## TaMo2CrN4 (P3m1), neutral Cr vacancy, 32-atom cell
DFT (PBEsol) results
remark: doubtful: the cells may be in different spin or electronic states, so their differences needn't come from the stated change
density of states within about 0.4 eV of the Fermi level: 0.313 states/eV per atom
spin polarisation near the Fermi level: 10.55 %
net spin moment of the cell: 2.422 μB
largest spin moment on one atom: 0.672 μB

## D022 Al3Ta (I4/mmm, tetragonal), (100) surface, thickness t = 3.8 Å
DFT (PBEsol) results
mean distance to the nearest neighbour: 2.663 Å
distance between the film's outermost nuclei: 1.891 Å
shortest distance between two atoms: 2.634 Å

## LaO3Y (R32, rhombohedral), (10-10) surface, thickness t = 6.9 Å
r2SCAN meta-GGA results
electron affinity: 1.34 eV

## Al2CoNi (P2_1, monoclinic), (100) surface, thickness t = 9.1 Å
EAM (force field) results
surface energy: 2.50 J/m2

## Ga2Ta3 (P4/mbm, tetragonal), (100) surface, thickness t = 10.3 Å
DFT (PBE) results
density of states within about 0.2 eV of the Fermi level: 0.665 states/eV per atom

## HfSnO4 (P21/c)
DFT (PBE) results
remark: doubtful: it includes the strain energy of another functional's geometry
formation energy: -2.58 eV/atom

## CoNi3 (P63/mmc), (0001) surface, 6.0 Å film
DFT (PBEsol) results
surface energy: 2.27 J/m2

## B32 AlLi, (110) surface, thickness t = 4.5 Å
DFT (PBE) results
remark: doubtful
density of states within about 0.2 eV of the Fermi level: 0.325 states/eV per atom

## CuAl2-type NiTa2, (101) surface, thickness t = 9.6 Å
MACE-MPA-0 (machine-learned potential) results
surface energy: 2.48 J/m2

## Al2PAs (R3m), (11-20) surface, 4.0 Å film
PET-OMAD-S+D3(BJ) (machine-learned potential) results
surface energy: 1.00 J/m2

## O4TiV (P-42_1m, tetragonal), (100) surface, thickness t = 4.6 Å
DFT (PBEsol) results
surface energy: 0.82 J/m2

## Al2Cl3Ga2P3 (C2, monoclinic)
DFT (PBEsol) results
transverse speed of sound in a polycrystal: 3.014 km/s
elastic Debye temperature: 369.6 K

## L21 AlNbNi2, (110) surface, thickness t = 4.2 Å
DFT (PBEsol) results
density of states within about 0.2 eV of the Fermi level: 0.789 states/eV per atom

## GeAsSe (Pnna), sheet, 1 layer
r2SCAN+D3(BJ) results
hole mass (harmonic mean over directions): 1.931 m_e

## Ge2SSe (P2_1/m, monoclinic), two-dimensional structure, thickness of 2 layers
rev-vdW-DF2 results
electron affinity: 3.74 eV

## Ag6KSe4Tl (Cm, monoclinic)
HSE03 results
calculated band gap: 0.98 eV

## BeO2Zn (I-42d, tetragonal), (110) surface, thickness t = 9.1 Å
DFT (PBEsol) results
calculated smallest direct gap: 2.701 eV

## IrNiSi2 (Pmm2, orthorhombic)
DFT (PBEsol) results
volume: 12.4 Å³/atom

## GaSn (I-4m2), Al substituting for Sn, 1 in 16
DFT (PBE) results
lattice constant a: 5.517 Å
lattice constant c: 3.118 Å
mean distance from the doped site to its 6 nearest neighbours: 2.805 Å
change in volume per atom: -1.046 %

## CaCdF4 (R-3m, rhombohedral), Au substitutional on Ca (Au_Ca), substituted fraction x = 1/4
WC results
net spin moment of the cell: 1 μB
largest spin moment on one atom: 0.598 μB

## BaHfN2 (R3m, rhombohedral), (11-20) surface, thickness t = 5.5 Å
DFT (PBE) results
electron affinity: 2.55 eV

## SnCO4 (I-4), (100) surface, 4.8 Å film
DFT (PBE) results
mean distance to the nearest neighbour: 1.506 Å
distance between the film's outermost nuclei: 3.592 Å
shortest distance between two atoms: 1.360 Å

## tetragonal BaTiO3 (P4mm), neutral Ba vacancy, 30-atom cell
PW91 results
remark: doubtful
net spin moment of the cell: 0.407 μB
largest spin moment on one atom: 0.051 μB

## Au2Cu5 (C2/m, monoclinic), (100) surface, thickness t = 13.1 Å
PET-OMat-S (machine-learned potential) results
surface energy: 1.22 J/m2

## TeCrO6 (Pm), sheet, 1 layer
HSE06 hybrid DFT results
calculated smallest direct gap: 2.767 eV

## 1T-Se2Ti, two-dimensional structure, thickness of 5 layers
r2SCAN+rVV10 results
density of states within about 0.2 eV of the Fermi level: 0.237 states/eV per atom

## YIn2Ga3N6 (P31m)
rev-vdW-DF2 results
calculated band gap: 1.05 eV

## C3Ta2Zr (P-3m1, trigonal), (10-10) surface, thickness t = 5.5 Å
DFT (PBEsol) results
density of states within about 0.2 eV of the Fermi level: 0.542 states/eV per atom

## AsGaIn2P2 (P3m1, trigonal), Ge substitutional on As (Ge_As), substituted fraction x = 1/4
DFT (PBE) results
lattice constant a: 4.159 Å
lattice constant c: 10.25 Å
mean distance from the doped site to its 4 nearest neighbours: 2.543 Å
change in volume per atom: 0.169 %

## BiBr2Cl2Li (Cmmm, orthorhombic)
PBE+D3(BJ) results
lattice constant a: 8.548 Å
lattice constant b: 9.870 Å
lattice constant c: 4.025 Å

## Ag3AsCa3P2 (P-62m, hexagonal)
PET-MAD-S 1.6 (machine-learned potential) results
remark: without LO-TO splitting
highest zone-center phonon frequency: 259 cm-1

## sylvite (ClK), (110) surface, thickness t = 15.8 Å
HSE06 hybrid DFT results
electron affinity: 1.22 eV
measured: ClK (Fm-3m): electron affinity 0.38 eV (single crystal, additively coloured crystal with K colloids, 300-450 C, assuming metal work function 2.2 eV, electronic conductivity temperature dependence)